Calculated properties

Compound & Method & Result \\
\hline
K atom adsorbed on the surface of a freestanding 1T-HfS$_2$ monolayer & rev-vdW-DF2 & preferred charge state when the Fermi level lies at the middle of the band gap 1 e \\
Te substitutional at the Se site of freestanding single-layer 2H-WSe$_2$ & rev-vdW-DF2 & preferred charge state when the Fermi level lies at the middle of the band gap 0.00 e \\
N$_2$ at an tellurium site in freestanding monolayer 2H-MoTe$_2$ & hybrid DFT (HSE06) & preferred charge state when the Fermi level lies at the middle of the band gap 0.00 e; maximum stable charge state 1 e; lowest thermodynamically stable charge state -1 e \\
interstitial of S within the atomic layer of unsupported monolayer 2H-WSSe (Janus) & rev-vdW-DF2 & preferred charge state when the Fermi level lies at the middle of the band gap 0.00 e \\